{"compound": "monoclinic ZrO2", "space_group": "P21/c, no. 14", "system": "Ta incorporated on the Zr sublattice adjacent to Ca incorporated on the Zr sublattice, charge 0, spin 1/2, about C1 symmetry, nucleus: Ta with 7 O at 1.85 to 2.27 Å, part of the defect, 4.4 Å from the atom with the most spin", "method": "DD-PBE0 on HSE06 geometries", "remark": "this charge is never the stable one", "Voronoi spin population of the atom [electrons]": 0.000}
{"compound": "aqueous [WCl(OH)4(H2O)]⁻ ion", "system": "octahedral triplet, two unpaired electrons", "method": "B3LYP-D4/C-PCM with 12 explicit outer waters", "mean length of the W–Cl bonds [angstrom]": 2.545, "average W–O(hydroxide) bond length [angstrom]": 2.002, "mean W–O(aqua) distance [angstrom]": 2.234, "total number of HBs donated to the outer solvating waters": 6, "number of hydrogen bonds donated to the solute by outer-shell water molecules": 8}
{"compound": "amorphous indium gallium zinc oxide with an atomic ratio of In:Ga:Zn = 3:2:1", "system": "H atom (neighbours Ga at 1.68 Å (which has 3 O), In at 1.92 Å (5 O); nearest O at 2.46 and 2.74 Å; H at 2.17 Å) at an O vacancy holding two H (charge 0; as two H on metals; the missing O was bonded to 2 In and 2 Ga; nearest metals Ga at 1.6 Å, Ga at 1.9 Å, In at 2.9 Å, In at 3.4 Å and In at 3.5 Å)", "method": "r2SCAN meta-GGA", "remark": "such values missed their lab check, which had only other elements; a learned potential made the glass; includes a lasting rearrangement of the glass", "²H quadrupolar coupling constant (C_Q) [MHz]": 0.063, "ηQ": 0.30}
{"compound": "P-4m2 phase of InAlP2 in which magnesium substitutes for 12.5% of the aluminum atoms (1.4×10²¹ dopants per cm³)", "system": "atomically ordered alloy, neutral dopants on a regular lattice, r2SCAN cell of the dopant-free crystal, SOC off", "method": "r2SCAN meta-GGA", "remark": "not checked against measurements", "folding-corrected band slope dE/dk at the Fermi surface relative to the undoped band's": 0.95, "Bloch character of the unfolded band at the Fermi energy [%]": 81, "Mg contribution to the band at the Fermi level [%]": 0.9, "pre-doping band weight on the replaced atom at EF [%]": 0.7}
{"compound": "gaseous SnCl3(OtBu)", "system": "name: (tert-butoxo)trichlorotin", "method": "binary-encounter-Bethe (BEB) theory on Hartree-Fock orbitals with an ωB97M-V threshold", "remark": "this method missed its lab check", "peak total electron-impact ionisation cross-section [Å²]": 23.1}
{"compound": "SiF3-SiH2SiH3 (Si cluster model), second transition state of Si-Si bond cleavage by OH⁻ in aqueous solution", "system": "3 further explicit waters, etchant at 1 mol/L, associative path; at this point: 2 H transfers", "method": "ωB97M-V/SMD//B3LYP-D4", "Wiberg bond index of the Si–Si bond to the leaving group": 0.89, "intrinsic atomic orbital (IAO) charge on the Si center [e]": 1.66, "IAO charge q(Si) of the leaving atom [e]": 0.10}
{"compound": "cation-codoped polar orthorhombic Hf0.5Zr0.5O2 containing Al (3.12% of cation sites) and P (3.12% of cation sites)", "system": "zero stress, one Hf15Zr15AlPO64 special quasirandom structure (SQS)", "method": "r2SCAN meta-GGA", "tr(ε^S)/3 (static, relative)": 25.0, "static dielectric tensor component ε11 at fixed strain, with 1 along the long axis a": 19.4, "ε22(0), electronic plus ionic, at fixed strain": 27.1, "static dielectric tensor component ε33 at fixed strain, with 3 along the polar axis c": 28.6}
{"compound": "cubic ScAl3", "space_group": "Pm-3m, no. 221", "system": "L12 structure, hydrostatic tension of 2 GPa held constant, [100] uniaxial tension, other stresses relaxed, stress and strain zeroed at the hydrostatic state", "method": "r2SCAN meta-GGA", "remark": "past the first instability in r2SCAN", "shortest Al–Al bond length at peak stress among bonds present in the unstrained crystal [angstrom]": 2.82, "longest Al–Al bond length at peak stress (bonds as defined in the unstrained crystal) [angstrom]": 3.30, "minimum Al–Sc distance at maximum stress among atoms that are neighbors in the unstrained crystal [angstrom]": 2.82, "max. Al-Sc interatomic distance at max. stress (zero-strain neighbor list) [angstrom]": 3.30}
{"compound": "amorphous indium gallium zinc oxide with an atomic ratio of In:Ga:Zn = 1:4:1", "system": "Zn atom (neighbours O at 2.00, 2.02, 2.04 and 2.17 Å; H at 1.67 Å; nearest metal Ga at 2.89 Å; 1.67 Å from the defect) at interstitial H (charge -1; as H on metal; nearest metals Zn at 1.7 Å, In at 1.8 Å, Ga at 2.8 Å, Ga at 2.9 Å and Ga at 3.4 Å)", "method": "r2SCAN meta-GGA", "remark": "not checked against measurements; a learned potential made the glass; usually not the lowest form at this charge; without the cell's charged background, about 0.2 eV higher per unit of positive charge; with the core hole its sign may differ", "ΔEB(Zn 1s, initial state) with respect to the pristine-film Zn average [eV]": -0.01, "change in the atom's initial-state Zn 1s binding energy on introducing the defect [eV]": -0.13}
{"compound": "gallium zinc oxide (amorphous, 2 Ga per 1 Zn)", "system": "Zn atom (bonded to 4 O; 2.90 Å from the defect) at interstitial H (charge -1; as a hydroxyl; nearest metals Ga at 2.3 Å, Zn at 2.4 Å, Ga at 2.5 Å, Ga at 2.5 Å and Zn at 2.7 Å)", "method": "r2SCAN meta-GGA", "remark": "such values missed their lab check; a learned potential made the glass; metals trap two of the electrons; includes a lasting rearrangement of the glass", "C_Q (e²qQ/h) of ⁶⁷Zn [MHz]": -30.0, "ηQ": 0.29}
{"compound": "bulk AlSb (F-43m) in which Be substitutes for 6.25% of the Al (N_Be = 1.1×10²¹ cm⁻³)", "system": "periodically repeated neutral impurity, at the pure host's r2SCAN+rVV10 lattice constants, SOC not included", "method": "r2SCAN meta-GGA", "remark": "not checked against measurements", "EV(doped) − EV(undoped) with the host cores aligned [eV]": 0.126, "spectral weight retained by the valence band edge [%]": 99, "projection of the VBM state onto Be [%]": 1.2, "energy shift of the bottom of the conduction band on doping, with the cores of the host atoms lined up [eV]": 0.099, "remaining spectral weight at the bottom of the conduction band [%]": 99, "Be share of the CB edge [%]": 1.3}
{"compound": "ferroelectric orthorhombic (Pca2_1) Hf0.5Zr0.5O2(001) sandwiched between RuAl(110) electrodes under short-circuit conditions", "system": "10-cation-layer film, cation-ordered, RuAl electrodes (CsCl structure) strained to the film's lattice, monodomain, sharp interfaces, polarization referenced to the cubic fluorite phase", "method": "LDA on r2SCAN+rVV10 geometries", "remark": "the same calculation in r2SCAN+rVV10 missed its lab check; includes any change in the interface's bonding", "ΔΦB for electrons (P away from electrode − P toward electrode) [eV]": -0.05}